ReAl15C8 [P3m1]
functional: DFT-HSE06
calculated bandgap energy: 0.00 eV

hexagonal AlMg4Pt2Si [P-6m2]
functional: r2SCAN+rVV10
calculated bandgap energy: 0.00 eV

tetragonal Ag2BInS4 [I-4]
functional: DFT-HSE06
calculated bandgap energy: 2.20 eV

cubic O3RaZr [Pm-3m]
functional: DFT-HSE06
calculated bandgap energy: 4.72 eV

rhombohedral Bi3InTe6 [R3m]
functional: DFT-HSE06
calculated bandgap energy: 0.49 eV

monoclinic BiInTe [P21/m]
functional: DFT-HSE06
calculated bandgap energy: 0.88 eV

Ag16Cd7RuSi8O32 [P1]
functional: DFT-HSE06
calculated bandgap energy: 1.07 eV

trigonal S2SeZn3 [P3m1], start: r²SCAN
functional: GW (G₀W₀@r2SCAN)
calculated bandgap energy: 3.10 eV

cubic double perovskite Ba2O6UZn
functional: DFT-HSE06
calculated bandgap energy: 3.73 eV

tetragonal KLi2S4Sb [I-42m]
functional: DFT-HSE06
calculated bandgap energy: 3.24 eV

AgHg2InTe4 [I-4]
functional: DFT-HSE06
calculated bandgap energy: 0.45 eV

orthorhombic AlAsGaP [I212121]
functional: DFT-HSE06
calculated bandgap energy: 2.14 eV